{"compound": "tetragonal Al₃Ti (titanium trialuminide)", "space_group": "I4/mmm", "system": "site-exchange disorder, D022 structure, long-range order parameter 0.00, where 1 is ordered and 0 random, begun with parallel moments", "method": "GGA-PBEsol", "remark": "a cell changed shape, which a film might not allow; relaxed without spin", "typical nearest-neighbor distance d(Ti–Ti) [Å]": 2.80, "typical nearest-neighbor distance from Ti to Al [Å]": 2.75, "typical nearest-neighbor distance d(Al–Al) [Å]": 2.78}